Calculated properties

Pt<sub>4</sub>Co in I4/mmm / r2SCAN meta-GGA / volumetric mass density 19.18 g/cm3 / E<sub>hull</sub> (compound itself excluded from the hull) 31 meV/atom / E<sub>coh</sub> per atom 5.57 eV/atom / density of states at the Fermi energy 1.04 per eV per atom
Ir<sub>3</sub>Sc<sub>4</sub> in R-3m / r2SCAN meta-GGA / volumetric mass density 9.65 g/cm3 / E<sub>hull</sub> (compound itself excluded from the hull) 12 meV/atom / E<sub>coh</sub> per atom 6.35 eV/atom / density of states at the Fermi energy 0.61 per eV per atom
K<sub>3</sub>HSe<sub>2</sub>O<sub>8</sub> (tripotassium hydrogen diselenate) in C2/c / r2SCAN meta-GGA / volumetric mass density 3.11 g/cm3 / E<sub>hull</sub> (compound itself excluded from the hull) -3 meV/atom / E<sub>coh</sub> per atom 3.71 eV/atom
NbP (niobium monophosphide) in I4<sub>1</sub>md / r2SCAN meta-GGA / volumetric mass density 6.44 g/cm3 / E<sub>hull</sub> (compound itself excluded from the hull) -166 meV/atom / E<sub>coh</sub> per atom 6.02 eV/atom / density of states at the Fermi energy 0.05 per eV per atom [lab value: density 6.5 g/cm³ (tetragonal, 298 K)]
Mg4Pt2Ag in R-3m / r2SCAN meta-GGA / volumetric mass density 7.85 g/cm3 / E<sub>hull</sub> (compound itself excluded from the hull) 6 meV/atom / E<sub>coh</sub> per atom 3.65 eV/atom / density of states at the Fermi energy 0.35 per eV per atom
ScHf in P-6m2 / r2SCAN meta-GGA / volumetric mass density 8.00 g/cm3 / E<sub>hull</sub> (compound itself excluded from the hull) 39 meV/atom / E<sub>coh</sub> per atom 5.16 eV/atom / density of states at the Fermi energy 1.12 per eV per atom
LiCaBO3 in Pbca / r2SCAN meta-GGA / volumetric mass density 2.85 g/cm3 / E<sub>hull</sub> (compound itself excluded from the hull) -4 meV/atom / E<sub>coh</sub> per atom 5.94 eV/atom
cubic CoZrF6 in Fm-3m / r2SCAN meta-GGA / volumetric mass density 3.34 g/cm3 / E<sub>hull</sub> (compound itself excluded from the hull) 25 meV/atom / E<sub>coh</sub> per atom 5.31 eV/atom
BaSiO3 in P212121 / r2SCAN meta-GGA / volumetric mass density 4.41 g/cm3 / E<sub>hull</sub> (compound itself excluded from the hull) 15 meV/atom / E<sub>coh</sub> per atom 6.27 eV/atom [lab value: density 4.4 g/cm³ (given as specific gravity)]
Y<sub>3</sub>CS<sub>2</sub> in Immm / r2SCAN meta-GGA / volumetric mass density 4.80 g/cm3 / E<sub>hull</sub> (compound itself excluded from the hull) 33 meV/atom / E<sub>coh</sub> per atom 6.11 eV/atom / density of states at the Fermi energy 0.25 per eV per atom
TlTi<sub>6</sub>Sb in Pm-3 / r2SCAN meta-GGA / volumetric mass density 7.09 g/cm3 / E<sub>hull</sub> (compound itself excluded from the hull) 8 meV/atom / E<sub>coh</sub> per atom 4.34 eV/atom / density of states at the Fermi energy 1.04 per eV per atom
Nb3Se2 in I4/mmm / r2SCAN+rVV10 / volumetric mass density 7.42 g/cm3 / E<sub>hull</sub> (compound itself excluded from the hull) 22 meV/atom / E<sub>coh</sub> per atom 5.87 eV/atom / density of states at the Fermi energy 0.37 per eV per atom